Simulation summary

tetragonal Na2Sn3Br8 (P-4m2)
functional: r²SCAN+rVV10
share of Sn s in the valence edge: 34 %